With RPBE ΔSCF on r2SCAN+rVV10 geometries, we obtain for a surface Ti atom (bonded to 5 N, and to Cl of the adsorbate; 0.1 Å below the adsorbate-free surface's top heavy atom; one of 2 alike) beside the adsorbed product of the step BCl3 → BCl2* + Cl* on clean (100)-oriented TiN surface (coverage 0.86 per nm²) (remark: its lab check passed, but had no case like this; its calibration, in a metal, may not carry over; the product may have lower forms) a Ti 2p3/2 binding energy (referenced to the Fermi level, calibrated to one measured line) of 454.81 eV.